Calculated properties

r2SCAN+U run on Na₂Mn₂O₃ (#96) finished: Mn 3d orbital occupancy per atom = 5.2, band center ε_3d − E_VBM of occupied Mn states = -2.72 eV, O 2p orbital occupancy per atom = 5.3, band center ε_2p − E_VBM of occupied O states = -3.17 eV
r²SCAN run on V₂Rh₃Si (#65) finished: V 3d orbital occupancy per atom = 3.8, band center ε_3d − E_F of occupied V states = -2.05 eV, Rh 4d orbital occupancy per atom = 8.3, band center ε_4d − E_F of occupied Rh states = -3.45 eV, Si 3p orbital occupancy per atom = 2.8, band center ε_3p − E_F of occupied Si states = -5.05 eV
r²SCAN run on CuAu₇Al₂ (#139) finished: Cu 3d orbital occupancy per atom = 9.8, band center ε_3d − E_F of occupied Cu states = -2.17 eV, Au 5d orbital occupancy per atom = 9.7, band center ε_5d − E_F of occupied Au states = -4.88 eV, Al 3p orbital occupancy per atom = 2.5, band center ε_3p − E_F of occupied Al states = -4.24 eV
r²SCAN run on MgPtAu₄ (#15) finished: Pt 5d orbital occupancy per atom = 9.3, band center ε_5d − E_F of occupied Pt states = -2.64 eV, Au 5d orbital occupancy per atom = 9.8, band center ε_5d − E_F of occupied Au states = -4.60 eV
r2SCAN+rVV10 run on Co2SeS3 (P-3m1) finished: Co 3d orbital occupancy per atom = 7.7, band center ε_3d − E_F of occupied Co states = -1.85 eV, Se 4p orbital occupancy per atom = 4.2, band center ε_4p − E_F of occupied Se states = -3.50 eV, S 3p orbital occupancy per atom = 4.4, band center ε_3p − E_F of occupied S states = -3.65 eV
r²SCAN run on TiMnCu₄Zn₂ (#123) finished: Ti 3d orbital occupancy per atom = 3.2, band center ε_3d − E_F of occupied Ti states = -1.90 eV, Mn 3d orbital occupancy per atom = 5.7, band center ε_3d − E_F of occupied Mn states = -3.13 eV, Cu 3d orbital occupancy per atom = 9.7, band center ε_3d − E_F of occupied Cu states = -3.42 eV
r²SCAN run on SrRhTeO₆ (#163) finished: Rh 4d orbital occupancy per atom = 6.9, band center ε_4d − E_VBM of occupied Rh states = -3.18 eV, Te 5s orbital occupancy per atom = 0.8, band center ε_5s − E_VBM of occupied Te states = -10.07 eV, Te 5p orbital occupancy per atom = 1.2, band center ε_5p − E_VBM of occupied Te states = -6.18 eV
r²SCAN run on Ti₈In₂C₃N₃ (#164) finished: C 2p orbital occupancy per atom = 3.3, band center ε_2p − E_F of occupied C states = -3.38 eV, N 2p orbital occupancy per atom = 4.2, band center ε_2p − E_F of occupied N states = -5.48 eV
r2SCAN+rVV10 run on C24H20Cl2O2 (P-1) finished: C 2p orbital occupancy per atom = 2.8, band center ε_2p − E_VBM of occupied C states = -4.78 eV, H 1s orbital occupancy per atom = 0.7, band center ε_1s − E_VBM of occupied H states = -5.20 eV, O 2p orbital occupancy per atom = 4.6, band center ε_2p − E_VBM of occupied O states = -3.48 eV
r²SCAN run on Cu₈GeSe₆ (#9) finished: Cu 3d orbital occupancy per atom = 9.8, band center ε_3d − E_VBM of occupied Cu states = -2.12 eV, Ge 4s orbital occupancy per atom = 1.3, band center ε_4s − E_VBM of occupied Ge states = -10.11 eV, Ge 4p orbital occupancy per atom = 2.3, Se 4p orbital occupancy per atom = 4.7
r²SCAN run on AcAg2F6 (C2/m) finished: F 2p orbital occupancy per atom = 5.6, band center ε_2p − E_F of occupied F states = -3.69 eV
r2SCAN+rVV10 run on C15H16O4S (P-1) finished: S 3p orbital occupancy per atom = 1.4, band center ε_3p − E_VBM of occupied S states = -7.66 eV
r²SCAN run on CaTi₄S₈ (#166) finished: Ti 3d orbital occupancy per atom = 2.6, band center ε_3d − E_F of occupied Ti states = -3.48 eV, S 3p orbital occupancy per atom = 4.7, band center ε_3p − E_F of occupied S states = -3.68 eV
r2SCAN+U run on Ba₃Fe₂TiO₉ (#164) finished: Ba 5p orbital occupancy per atom = 5.9, band center ε_5p − E_F of occupied Ba states = -9.87 eV, Fe 3d orbital occupancy per atom = 5.7, band center ε_3d − E_F of occupied Fe states = -5.73 eV, Ti 3d orbital occupancy per atom = 2.0, band center ε_3d − E_F of occupied Ti states = -2.88 eV
r²SCAN run on Ti₄MnPt₅ (#47) finished: Ti 3d orbital occupancy per atom = 2.9, band center ε_3d − E_F of occupied Ti states = -2.24 eV, Mn 3d orbital occupancy per atom = 5.5, band center ε_3d − E_F of occupied Mn states = -3.05 eV, Pt 5d orbital occupancy per atom = 8.9, band center ε_5d − E_F of occupied Pt states = -4.15 eV
r²SCAN run on Y₄GeP₃ (#221) finished: Y 4d orbital occupancy per atom = 2.0, Ge 4s orbital occupancy per atom = 1.4, band center ε_4s − E_F of occupied Ge states = -7.63 eV, Ge 4p orbital occupancy per atom = 3.0, band center ε_4p − E_F of occupied Ge states = -1.13 eV, P 3p orbital occupancy per atom = 4.0
r²SCAN run on Hf₃TiN₄ (#221) finished: Hf 5d orbital occupancy per atom = 2.4, band center ε_5d − E_F of occupied Hf states = -4.90 eV, Ti 3d orbital occupancy per atom = 2.6, band center ε_3d − E_F of occupied Ti states = -3.24 eV, N 2p orbital occupancy per atom = 4.2, band center ε_2p − E_F of occupied N states = -5.74 eV
r²SCAN run on TaPdPt₃ (#15) finished: Ta 5d orbital occupancy per atom = 3.7, band center ε_5d − E_F of occupied Ta states = -3.46 eV, Pd 4d orbital occupancy per atom = 9.2, band center ε_4d − E_F of occupied Pd states = -3.32 eV, Pt 5d orbital occupancy per atom = 8.9, band center ε_5d − E_F of occupied Pt states = -3.60 eV
r²SCAN run on Zr₁₀WSb₅ (#97) finished: Zr 4d orbital occupancy per atom = 3.2, band center ε_4d − E_F of occupied Zr states = -1.76 eV, W 5d orbital occupancy per atom = 5.0, band center ε_5d − E_F of occupied W states = -2.01 eV, Sb 5s orbital occupancy per atom = 1.5, band center ε_5s − E_F of occupied Sb states = -10.27 eV
r²SCAN run on Na2Cr2As2H (I4/mmm) finished: H 1s orbital occupancy per atom = 1.2, band center ε_1s − E_F of occupied H states = -6.25 eV
r²SCAN run on Pd9Ga2Sb (P4/mmm) finished: Sb 5s orbital occupancy per atom = 1.6, band center ε_5s − E_F of occupied Sb states = -9.69 eV, Sb 5p orbital occupancy per atom = 3.0, band center ε_5p − E_F of occupied Sb states = -4.87 eV
r²SCAN run on La₂ZnGe₃ (#25) finished: Ge 4s orbital occupancy per atom = 1.3, band center ε_4s − E_F of occupied Ge states = -9.06 eV, Ge 4p orbital occupancy per atom = 2.9, band center ε_4p − E_F of occupied Ge states = -3.19 eV
r²SCAN run on Sm₈CoGa₃ (#186) finished: Ga 4p orbital occupancy per atom = 2.4, band center ε_4p − E_VBM of occupied Ga states = -1.65 eV
r2SCAN+U run on Mn₃Cr₂Ge₃O₁₂ garnet finished: Mn 3d orbital occupancy per atom = 5.2, band center ε_3d − E_VBM of occupied Mn states = -2.58 eV, Cr 3d orbital occupancy per atom = 4.0, band center ε_3d − E_VBM of occupied Cr states = -2.49 eV, Ge 4s orbital occupancy per atom = 0.5, band center ε_4s − E_VBM of occupied Ge states = -8.34 eV